{"formula": "Ta2CSeTe", "case": "2D sheet, two monolayers in the same orientation, tellurium above tantalum", "xc": "HSE06+D3(BJ)", "theoretical electronic band gap [eV]": 0.00}
{"formula": "tetragonal Ta4W2TiAl", "sg": "P4/mmm, #123", "case": "superlattice period 1 + 1", "xc": "PBEsol+DMFT", "largest paramagnetic-state d-shell local moment at long times [μB]": 0.261, "maximum equal-time d-shell moment [μB]": 1.638, "m*/m_band": 1.071}